Simulation summary

HSE06+D3 run on ordered AlSBr0.25Cl0.25I0.5 (P1) finished: average volume per atom = 29.7 A^3/atom